{"compound": "olivine Er₂ZnS₄", "method": "r²SCAN", "m*_DOS (electrons) [m0]": 1.1, "300 K effective density of conduction-band states NC [per cm³]": 2.7e+19, "energy of the next conduction band above the lowest one [eV]": 0.00, "hole effective mass [m0]": 0.81, "mh* (DOS) [m0]": 0.89, "effective density of states in the valence band at room temperature [per cm³]": 2.1e+19}
{"compound": "La₂Y₆Sc", "space_group": "P6̄m2", "method": "r²SCAN", "plasma frequency [eV]": 2.05, "rms band velocity at the Fermi level [×10⁵ m/s]": 2.59, "λ × ρ0 [×10⁻¹⁶ Ω m²]": 32.6, "ωp,min [eV]": 0.75, "largest principal value of ωp [eV]": 2.45, "figure of merit ρλ along the optimal transport axis [×10⁻¹⁶ Ω m²]": 23.2}
{"compound": "SrAu4Cd2", "space_group": "I4/mmm", "method": "r²SCAN", "reflectance (λ = 450 nm) [%]": 64, "reflectance (λ = 550 nm) [%]": 74, "reflectance (λ = 633 nm) [%]": 68, "reflectance (λ = 650 nm) [%]": 67}
{"compound": "Pr₂ErIn₃Te₆", "space_group": "C2/m", "method": "r2SCAN+rVV10", "Er–Te nearest-neighbor distance [Å]": 3.07, "Pr–Te nearest-neighbor distance [Å]": 3.18, "In–Te nearest-neighbor distance [Å]": 3.35}